[LDA] ordered TlI0.5Br0.5 (P4/mmm): elastic modulus C13 = 6.78 GPa, elastic modulus C33 = 71.14 GPa, elastic modulus C44 = 2.65 GPa